Formula	Symmetry	Case	Theory	Remark	Result	experiment
orthorhombic Al1 In4 P4 Sb1	Imm2	-	r2SCAN	-	absorption edge at α = 10 μm⁻¹ 2.296 eV; reflectance R at λ = 589 nm 32.64 %; refractive index at 589 nm 3.630; refractive index at 193 nm 1.254; extinction coefficient at 193 nm 2.484	-
trigonal Ba1 O6 Os1 Sb1	P312	-	r2SCAN	-	absorption edge at α = 10 μm⁻¹ 3.060 eV; reflectance R at λ = 589 nm 14.81 %; refractive index at 589 nm 2.251; extinction coefficient at 589 nm 0.000; refractive index at 193 nm 2.473; extinction coefficient at 193 nm 0.847	-
cubic Ca2 O6 Sb1 Y1	Fm3̄m	-	r2SCAN	-	absorption edge at α = 10 μm⁻¹ 5.549 eV; reflectance R at λ = 589 nm 10.26 %; refractive index at 589 nm 1.942; extinction coefficient at 589 nm 0.000; refractive index at 193 nm 2.706; extinction coefficient at 193 nm 1.198	-
trigonal S2 Se4 Sn2 Ti1	P3m1	at a pressure of 3 GPa	mBEEF	-	absorption edge at α = 10 μm⁻¹ 1.477 eV; reflectance R at λ = 589 nm 31.71 %; refractive index at 589 nm 3.298; extinction coefficient at 589 nm 0.919; refractive index at 193 nm 2.190; extinction coefficient at 193 nm 2.275	-
orthorhombic La1 Mo1 N3	Ama2	-	BEEF-vdW	-	absorption edge at α = 10 μm⁻¹ 2.010 eV; reflectance R at λ = 589 nm 33.18 %; refractive index at 589 nm 3.588; extinction coefficient at 589 nm 0.656; refractive index at 193 nm 2.026; extinction coefficient at 193 nm 1.848	-
trigonal Ac1 Li2 Na1 P2	P3̄m1	uniaxial strain ε = +1.6% along [0001]	HSE12	-	absorption edge at α = 10 μm⁻¹ 2.269 eV; reflectance R at λ = 589 nm 31.02 %; refractive index at 589 nm 3.508; extinction coefficient at 589 nm 0.145; refractive index at 193 nm 2.137; extinction coefficient at 193 nm 2.644	-
MoO₃-II	-	shear strain of +1.5% between the [100] and [010] directions	HSE06	-	absorption edge at α = 10 μm⁻¹ 4.317 eV; reflectance R at λ = 589 nm 17.36 %; refractive index at 589 nm 2.429; extinction coefficient at 589 nm 0.000; refractive index at 193 nm 1.895; extinction coefficient at 193 nm 1.750	unstrained MoO3 (Pnma): refractive index = 2.3
2H-WTe2	P63/mmc	+1.5% uniaxial strain along [11-20]	LDA	doubtful	absorption edge at α = 10 μm⁻¹ 1.338 eV	-
triclinic S	P1̄	at a pressure of 1 GPa	r2SCAN+D3(BJ)	-	absorption edge at α = 10 μm⁻¹ 2.892 eV; reflectance R at λ = 589 nm 20.52 %; refractive index at 589 nm 2.656; extinction coefficient at 589 nm 0.000; refractive index at 193 nm 1.911; extinction coefficient at 193 nm 0.883	S (α, orthorhombic, Fddd) at ambient pressure: refractive index = 2.0377 (at 589 nm, orthorhombic)
orthorhombic Cl1 Se1 Y1	Pmmn	-	r2SCAN+D3(BJ)	-	absorption edge at α = 10 μm⁻¹ 3.414 eV; reflectance R at λ = 589 nm 16.64 %; refractive index at 589 nm 2.378; extinction coefficient at 589 nm 0.000; refractive index at 193 nm 2.266; extinction coefficient at 193 nm 1.131	-
tetragonal B1 Li1 Se2	I4̄2d	-	LDA	-	absorption edge at α = 10 μm⁻¹ 3.707 eV; reflectance R at λ = 589 nm 23.21 %; refractive index at 589 nm 2.859; extinction coefficient at 589 nm 0.000; refractive index at 193 nm 2.277; extinction coefficient at 193 nm 2.305	-
tetragonal H1 Na1 Se1	P4/nmm	-	LDA	-	absorption edge at α = 10 μm⁻¹ 4.051 eV; reflectance R at λ = 589 nm 15.24 %; refractive index at 589 nm 2.281; extinction coefficient at 589 nm 0.000; refractive index at 193 nm 2.046; extinction coefficient at 193 nm 2.239	-